At the r2SCAN ΔSCF on r2SCAN+rVV10 geometries level, a surface Ge atom (bonded to 3 Ge, and to Sn of the adsorbate; 0.8 Å below the adsorbate-free surface's top heavy atom) beside the adsorbed product of the step Sn(NMe2)4 → Sn(NMe2)3* + NMe2* on bare Ge(100), with buckled dimers (p(2×2)) (coverage 0.78 per nm²) (remark: its lab check passed, but had no case like this; a 3p hole stands in for the 3d one; the product may have lower forms) shows a Ge 3d5/2 binding energy (referenced to the vacuum level of the adsorbate-free surface, calibrated to one measured line) of 34.23 eV, a Ge 3d5/2 core-level shift with respect to the substrate line of 0.44 eV, an initial-state contribution to the substrate-referenced germanium 3d5/2 binding-energy shift of 0.42 eV and a core-hole screening contribution to the Ge 3d5/2 BE shift relative to the substrate signal of 0.02 eV.